Within r2SCAN+rVV10, TlBaZnBr5 (C2/c) is found to have a nearest neighbours (Zn–Br) of 2.41 Å, a nearest neighbours (Ba–Br) of 3.07 Å and a nearest neighbours (Tl–Br) of 3.15 Å. Within r2SCAN, calcium nickel indium phosphide (Ca2Ni7InP3) (I-4m2, no. 119) is found to have a volume of 14 Å³/atom. Sc2MgGa (Fm-3m) was studied in r2SCAN, where its unscreened plasma energy of free electrons equals 3.02 eV, its lowest plasmon equals 13.39 eV, its interband onset equals 0.54 eV, its plasmonic quality −ε1/ε2 at 633 nm equals 0.23, its sunlight absorbed by an opaque piece equals 45 % and its daylight through a 10 nm film equals 25 %. Within r2SCAN, intermetallic FeCo2Zn (P4/mmm, no. 123) is found to have a colour CIELAB (L*) of 81, a colour CIELAB (a*) of 6, a colour CIELAB (b*) of -1 and a colour CIELAB (C*) of 6. CsNa2Cu3As2 (R-3m) was studied in r2SCAN shifted to the HSE06 gap, where its refractive index at 589 nm (across c) equals 4.86 and its refractive index at 589 nm (along c) equals 3.21. francium ruthenium fluoride (Fr2RuF6) (P-3m1, no. 164) was studied in r2SCAN, where its sizes of spin moments (with spin-orbit coupling, Ru) equals 1.18 μB. Within r2SCAN, LaPdPO (P4/nmm) is found to have an absorption of a small sphere in water (400 to 700 nm) of 12 μm²/μm³ and an absorption of a small sphere in water (700 to 1350 nm) of 17 μm²/μm³. Within r2SCAN, manganese nickel arsenide (Mn3NiAs4) (P2/m, no. 10) is found to have a mean Bader charge (Mn) of 0.85 e, a mean Bader charge (Ni) of 0.19 e and a mean Bader charge (As) of -0.69 e.